First-principles data

CsBeF3 in Pnma / r²SCAN / hole mass along the b-axis 5.2 mₑ / mh* along a 14 mₑ / hole effective mass along [001] 29 mₑ
Rb2PdPoO6 in P-3m1 / r²SCAN / basal-plane hole effective mass 12 mₑ / hole effective mass along [001] 3.1 mₑ